Simulation summary

Q: What does EAM (force field) give for W7Mo5 (C2/m) (remark: without LO-TO splitting)?
A: The highest zone-center phonon frequency is 268 cm-1.

Task: estimate the SevenNet-0 (machine-learned potential) result for Ta4FeCo (I422) (remark: without LO-TO splitting).
Answer: highest zone-center phonon frequency 239 cm-1